First-principles data

| formula | system | theory | remark | oxygen-17 quadrupolar coupling C_Q [MHz] |
|---|---|---|---|---|
| am-InGaZnO4 | O atom (bonded to 2 In and 1 Ga at 1.87 to 2.22 Å), quenched structure 8, no defects | LAK on r2SCAN geometries | such values missed their lab check; a learned potential made the glass | 4.43 |